Computed values

| compound | symmetry | theory | remark | ΔEf [eV atom⁻¹] | observed |
|---|---|---|---|---|---|
| GaAl2AsP2 | Cm | DFT-PBEsol | - | -0.5 | - |
| LiTiRhSn | F-43m | DFT-PBEsol | - | -0.7 | - |
| W2STeSe2 | Cm | rVV10 | doubtful: it relaxed to a cell whose proportions differ from the given one's by over 8% | -0.4 | - |
| Zr3Si | I4/mmm | vdW-DF-cx | - | -0.4 | Zr3Si (P42/n): formation enthalpy -0.564 eV/atom (single crystal, 298.15 K) |
| NbNiCo4 | F-43m | DFT-PBEsol | - | -0.1 | - |
| ZnCdSi2P3As | P1 | DFT-HSE06 | - | -0.3 | - |
| NbWAlCu | Pmm2 | DFT-HSE06 | doubtful: it includes the strain energy of another functional's geometry | 0.1 | - |
| K2HfTeO6 | Fm-3m | r2SCAN+D3(BJ) | - | -2.4 | - |